* La2AsSe (space group Fmmm): HSE06 (remark: doubtful: it includes the strain energy of another functional's geometry) energy of formation -2.1 eV per atom
* Y5ScZn6 (space group Immm): r²SCAN energy of formation -0.4 eV per atom
* Cu3Ni2 (space group P-3m1): HSE06 (remark: doubtful: it includes the strain energy of another functional's geometry) energy of formation 0.4 eV per atom
* NbNi4 (space group R-3m): PET-OMat-S (machine-learned potential) energy of formation 0.1 eV per atom
* Ti4N3 (space group I4/mmm): rev-vdW-DF2 energy of formation -1.7 eV per atom
* ZnCdSbN3 (space group Cm): rev-vdW-DF2 (remark: doubtful: it includes the strain energy of another functional's geometry) energy of formation 0.3 eV per atom
* Au8Ag3 (space group C2/m): OFR2 (remark: doubtful: it includes the strain energy of another functional's geometry) energy of formation 0.0 eV per atom
* Ti2CoAl5 (space group C2/m): GGA-PBEsol energy of formation -0.2 eV per atom
* C8H9IN2O3 (space group P-1): r²SCAN+D3(BJ) energy of formation -0.4 eV per atom
* Nb2GaSn3 (space group Fdd2): GGA-PBEsol energy of formation -0.2 eV per atom
* Fe3Co (space group Immm): N12 (remark: doubtful: it includes the strain energy of another functional's geometry) energy of formation 0.0 eV per atom
* Co2NiIn2 (space group R3m): PET-OMat-S (machine-learned potential) energy of formation 0.2 eV per atom
* InSbSe2 (space group P4/mmm): PET-OMat-S (machine-learned potential) energy of formation -0.3 eV per atom
* Cd2SnSiP4 (space group I-4): SOGGA11 energy of formation -0.2 eV per atom
* UCuC2 (space group P4/nmm): HSE06 (remark: doubtful) energy of formation -0.1 eV per atom
* La4Y2Si3Se3 (space group C2/m): r²SCAN+SOC energy of formation -1.5 eV per atom
* SrCd5Se6 (space group C2/m): GGA-PBEsol energy of formation -0.7 eV per atom
* NbRu5RhAl5 (space group I-4m2): r²SCAN energy of formation -0.8 eV per atom
* Ta3PbC (space group Cmcm): HSE06 energy of formation -0.2 eV per atom
* LaBi2 (space group Cmce): r²SCAN (remark: doubtful: it includes the strain energy of another functional's geometry) energy of formation -0.8 eV per atom
* PbHg2STe2 (space group P3m1): r²SCAN energy of formation -0.3 eV per atom
* Sn2GeZnS4 (space group Pm): HSE06 (remark: doubtful: it includes the strain energy of another functional's geometry) energy of formation -0.5 eV per atom
* NbPd2Al (space group P4/mmm): r²SCAN energy of formation -0.6 eV per atom
* Cs2SrCdSb2 (space group P-4m2): HSE06 energy of formation -0.7 eV per atom
* CrIr2Ni9 (space group P4/mmm): LDA (remark: doubtful: it includes the strain energy of another functional's geometry) energy of formation 0.1 eV per atom
* SrCd2Bi2 (space group P-3m1): LDA energy of formation -0.4 eV per atom
* NiAg2Mn2O6 (space group R-3): rSCAN (remark: not the ground state; doubtful: it includes the strain energy of another functional's geometry) energy of formation -1.4 eV per atom
* LaZrAgN (space group Cmcm): vdW-DF-C09 (remark: doubtful: it includes the strain energy of another functional's geometry) energy of formation -1.2 eV per atom
* MgFe2B2 (space group I4/mmm): SOGGA11 (remark: doubtful: it includes the strain energy of another functional's geometry) energy of formation -0.2 eV per atom
* Cd2Mn2SSe3 (space group P1): PET-OMat-S+D3(BJ) (machine-learned potential) energy of formation -0.5 eV per atom
* Au2CuAgIn4Te8 (space group Amm2): rVV10 (remark: doubtful: it includes the strain energy of another functional's geometry) energy of formation -0.2 eV per atom
* Ag2CdSiTe4 (space group I-4): GGA-PBEsol energy of formation -0.1 eV per atom